Computed values

Compound & Space group & Method & Theoretical band gap [eV] \\
\hline
TlEuW2O8 & C2/c & HSE06 hybrid DFT & 2.67 \\
Ba4SrAu2O8 & I4/mmm & GW (G0W0@r²SCAN) & 3.23 \\